Q: What does r²SCAN+rVV10 give for a Cl atom (bonded to Mo) of intact adsorbed MoO2Cl2 on bare Si(100) p(2×2) surface with tilted dimers (at a coverage of 0.85/nm²) (remark: at best metastable, as a reacted form is lower)?
A: The length of the Cl–Mo bond is 2.25 Å and the height along the surface normal, measured from the adsorbate-free slab's topmost heavy atom is 3.7 Å.